Formula	Space group	Case	Method	Remark	Result
orthorhombic nickel monosilicide	Pmmn	relaxed using the r2SCAN functional, a the shortest axis and c the longest	PBEsol	-	ballistic conductance per area (across the (001) plane) 0.621 ×10¹⁵ S/m²; ballistic conductance per area (across the (100) plane) 0.531 ×10¹⁵ S/m²; ballistic conductance per area (across the (010) plane) 0.506 ×10¹⁵ S/m²; ballistic conductance per area (across the (110) plane) 0.522 ×10¹⁵ S/m²; ballistic conductance per area (across the (101) plane) 0.595 ×10¹⁵ S/m²; ballistic conductance per area (across the (011) plane) 0.573 ×10¹⁵ S/m²
bulk SnF4	I4/mmm	etch reaction SnF4(s) + CH3OH(g) → SnF3(OCH3)(g) + HF(g)	RPBE//r²SCAN+rVV10	only r2SCAN+rVV10 has a lab check's verdict	overall reaction energy per atom removed 0.55 eV
GaMe3 adsorbed on bare β-Si3N4(0001)	-	coverage 0.67 per nm², reacted: split into Ga (on N) and 3 × CH3 (on Si), 3 Ga-C bonds opened	RPBE-D3//r²SCAN+rVV10	not checked against measurements; the surface is metastable, as it has a lower form	reactive adsorption energy from the gas (negative if exothermic) -6.15 eV
Si(100)-(2×1), with one H on each dimer atom versus amorphous SiO2 with 4.1 OH per nm²	-	initial uptake of HfCl4 after the inhibitor trimethoxy(propyl)silane (100 Pa; a layer with a one-molecule gap in each cell wherever it stays), precursor at 10 Pa	transition-state theory on ωB97M-V//r²SCAN+rVV10 (no better than guessing on published processes)	r2SCAN+rVV10 missed its lab check on sticking probabilities; first steps on ideal surfaces, not a film's selectivity; one patch of a glass that a learned potential made; the limits are for a further step that takes 1 s or no time; the slab has a lower form; this approach missed its lab check on selectivity	lower limit of log10 of the uptake rate on H-terminated Si over that on SiO2 (150 °C) -20.3; lower limit of log10 of the uptake rate on H-terminated Si over that on SiO2 (250 °C) -17.3; lower limit of log10 of the uptake rate on H-terminated Si over that on SiO2 (350 °C) -15.1; upper limit of log10 of the uptake rate on H-terminated Si over that on SiO2 (150 °C) -13.4; upper limit of log10 of the uptake rate on H-terminated Si over that on SiO2 (250 °C) -11.7; upper limit of log10 of the uptake rate on H-terminated Si over that on SiO2 (350 °C) -10.5
gaseous Fe(CO)3⁻	-	anion of: tricarbonyliron	ωB97M-V//ωB97X-D3(BJ)	a ground state's spin is unsure	ground-state spin multiplicity 2
one Ni atom on free-standing monolayer 1H-MoTe2 with one Mo vacancy	-	-	HSE06+rVV10 on r²SCAN+rVV10 geometries	not checked against measurements; assumes that the spin changes freely	barrier to pass through the sheet from its deepest site 0.24 eV
hydrogenated amorphous carbon (a-C:H) with 36% H (modelled as C96H54)	-	one Xe atom, at one cell's lowest site, centred 2.36 Å from the nearest atom of the undisturbed glass, closest contact Xe to H 2.67 Å, at rest	r²SCAN+rVV10	the glass is a bond-switching model	Bader charge of Xe 0.04 e; largest displacement of an atom of the glass 0.38 Å; strain energy of the glass 0.17 eV
clean W(110) surface	-	MoCl5 adsorbed on a full inhibitor layer of pyridine (bound by pyridine → C5H4N* + ½ H2; 4.7 per nm²), less one molecule per cell,, surface cell area 1.48 nm²	rev-vdW-DF2//r²SCAN+rVV10	not checked against measurements; the inhibitors move aside, over an unknown barrier	molecular adsorption energy (negative if bound) -4.18 eV
cyclo[C(O)CH2CHCHCHCH2CH2CH]* + O* → cyclo[C(O)CH2CHCHCHCHCH2CH]* + OH* on Cu(111)	-	-	rev-vdW-DF2	this method missed its lab check	activation barrier from the separately adsorbed reactants 0.52 eV
intermediate minimum on the potential energy surface for the gas-phase ligand exchange Ga(CH3)3 + AlCl3 → Ga(CH3)2Cl + Al(CH3)Cl2	-	singlet, with both the reactant and the product bonds	ωB97M-V//ωB97X-D3(BJ)	not checked against measurements	enthalpy at 298 K relative to the separated reactants -98.3 kJ/mol
single Cu atom on suspended single-layer 1T-PtSe2 with one V_Se in the top face	-	adsorption site on approach from below	r²SCAN+rVV10	-	Bader charge of Cu 0.46 e; Hirshfeld moment of Cu 0.07 μB; net spin moment 1 μB; shortest Cu-Se distance 2.27 Å; shortest Cu-Pt distance 2.50 Å
interstitial-type H defect near the boundary of non-crystalline Al2O3 on non-crystalline InGa3Zn2O8	-	host a-InGa3Zn2O8, depth from interface 2: 1.4 Å, bonded neighbors: 1 O at q = +1, 2 Ga at q = -1, Fermi level: VBM of a-InGa3Zn2O8, reservoir: H2 molecules	r²SCAN	one site in one model; not checked against measurements	formation energy (charge +1) -1.99 eV; formation energy (charge 0) 2.30 eV; formation energy (charge -1) 3.39 eV
gas-phase dissociative electron attachment e⁻ + SiMe2I → SiMeI + CH3⁻	-	-	B2GP-PLYP-D3(BJ)//ωB97X-D3(BJ)	not checked against measurements	thermochemical threshold energy at 0 K 2.46 eV
Si in place of one Pd atom in the top plane of the Pd(111) surface	-	-	rev-vdW-DF2	this method missed its lab check on pure metals	substitution energy (Si taken from solid Si, Pd returned to solid Pd) -2.16 eV; segregation energy (from the like site 4.5 Å deep, negative if this site is favored) -0.22 eV
NH2/ZrSi2(021) adlayer (Si-terminated substrate, axes c < a < b)	-	supercell area of 0.92 nm²	optB88-vdW//rev-vdW-DF2	not checked against measurements; the surface itself rearranges; at best metastable in rev-vdW-DF2; may be far too high, as forms that rebuild the surface were set aside	mean formation energy per adsorbate (15.3 per nm², against NH3(g) and H2(g)) -0.25 eV
gaseous SiH2Me2	-	name: dimethylsilane	binary-encounter-Bethe (BEB) theory on Hartree-Fock orbitals with an ωB97M-V threshold	not checked against measurements	total electron-impact ionization cross section at 12 eV 0.0977 Å²; total electron-impact ionization cross section at 15 eV 1.01 Å²; total electron-impact ionization cross section at 20 eV 3.42 Å²; total electron-impact ionization cross section at 30 eV 6.83 Å²; total electron-impact ionization cross section at 50 eV 9.41 Å²; total electron-impact ionization cross section at 70 eV 9.81 Å²